First-principles data

Crystal & System & Functional & Remark & Isotropic ¹⁷⁷Hf hyperfine coupling a [MHz] & Axial ¹⁷⁷Hf hyperfine coupling b (A∥ = a + 2b) [MHz] \\
\hline
monoclinic HfO2 & V_Hf center, charge -3, spin 1/2, about C1 symmetry, nucleus: Hf with 7 O at 2.06 to 2.22 Å, 3.17 Å from the atom with the most spin & r2SCAN on HSE06 geometries & this charge is never the stable one; the isotropic part lacks core polarization & -3.97 & -0.17 \\